DFT results

- amorphous SiO2 film surface with an areal OH density of 4.1/nm², bis(cyclopentadienyl)ruthenium adsorbed on a full inhibitor layer of butylphosphonic acid (bound by BuPO3H2 + OH* → PC4H10O3* + H2O; 3.4 per nm²), less one molecule per cell,, A = 1.45 nm² per cell: r2SCAN+rVV10 (remark: one patch of a glass that a learned potential made; the slab has a lower form) smallest separation between an H atom of the molecule and an O atom of an inhibitor 2.22 Å, height of the precursor Ru atom above the topmost heavy atom of the undisturbed layer -2.0 Å, Bader net charge of the adsorbate 0.02 e
- amorphous Al2O3 film surface with an areal OH density of 7.2/nm², dicarbonyl(methylcyclopentadienyl)(nitrosyl)molybdenum adsorbed on a full inhibitor layer of acetic acid (bound by AcOH + OH* → C2H3O2* + H2O; 5.4 per nm²), less one molecule per cell,, A = 1.11 nm² per cell: r2SCAN+rVV10 (remark: one patch of a glass that a learned potential made; the reference layer relaxed to a lower form; the slab has a lower form) smallest separation between an H atom of the molecule and an O atom of an inhibitor 2.27 Å, height of the precursor Mo atom above the topmost heavy atom of the undisturbed layer 0.1 Å, Bader net charge of the adsorbate 0.00 e
- a-Si3N4 slab terminated by NH2 (4.3 nm⁻²) and NH (4.3 nm⁻²), methoxo(methyl)bis(methylcyclopentadienyl)hafnium adsorbed on a full inhibitor layer of acetylacetone (enol) (bound by Hacac + NH2* → C5H7O2* + NH3; 3.4 per nm²), less one molecule per cell,, A = 1.16 nm² per cell: r2SCAN+rVV10 (remark: one patch of a glass that a learned potential made; the slab has a lower form) smallest separation between an H atom of the molecule and an O atom of an inhibitor 2.38 Å, height of the precursor Hf atom above the topmost heavy atom of the undisturbed layer 1.7 Å, Bader net charge of the adsorbate 0.01 e
- bare Mo(110) slab, Mo(C6H6)2 adsorbed on a full inhibitor layer of acetic acid (bound by AcOH → C2H3O* + O* + ½ H2; 3.9 per nm²), less one molecule per cell,, A = 1.54 nm² per cell: r2SCAN+rVV10 smallest separation between an H atom of the molecule and an O atom of an inhibitor 2.28 Å, height of the precursor Mo atom above the topmost heavy atom of the undisturbed layer 2.3 Å, Bader net charge of the adsorbate 0.40 e